Computed values

We ran r²SCAN on an O atom (bonded to 2 Ga and 1 Zn at 1.83 to 1.92 Å) in amorphous GaZnO_x (Ga/Zn = 5/1) (undefected host, quenched structure no. 8) (remark: such values missed their lab check; a learned potential made the glass) and found that its quadrupole coupling C_Q of ¹⁷O is 5.42 MHz and its field-gradient asymmetry η is 0.32.
We ran HSE06 on r2SCAN geometries on an O atom (bonded to 2 In and 1 Ga at 1.85 to 2.14 Å) in amorphous InGaO_x (In/Ga = 2/1) (undefected host, quenched structure no. 5) (remark: such values missed their lab check; a learned potential made the glass) and found that its quadrupole coupling C_Q of ¹⁷O is 5.73 MHz.